With DFT-r2SCAN, we obtain for trigonal TiPd2Zn2In (space group P-3m1, #164) an unsigned quadrupole coupling constant (QCC) of Pd of 77.2 MHz, a highest nuclear quadrupole resonance frequency of palladium of 23.2 MHz, a zz component of the Zn electric-field-gradient tensor in its principal axis system of 3.92 ×10²¹ V/m², a quadrupole asymmetry parameter for zinc of 0.01, an unsigned quadrupole coupling constant (QCC) of Zn of 11.6 MHz and a highest nuclear quadrupole resonance frequency of zinc of 3.47 MHz.